Task: estimate the PBEsol result for Si: the Si(001) surface with 3 P and 3 H added, and 2 Si removed, structure 41070a.
Answer: energy from the start -2.42 eV